DFT results

r2SCAN on r2SCAN+rVV10 geometries run on two paired substitutional Sc on Al sites at the 180° domain boundary on the (11-20) plane in wurtzite AlN, armchair-type inversion boundary, defect complex of charge 0 at fractional coordinates (0.333, 0.667, 0) and (-0.333, 0.333, -0.5) of the nonpolar parent phase, one per 107 Å² of wall, flat-wall motion imposed (remark: not checked against measurements) finished: highest overall climb for the wall to pass the defect (easier direction) = 2.150 eV, highest overall climb for the wall to pass the defect (harder direction) = 2.168 eV, barrier for the same area of wall without the defect = 2.048 eV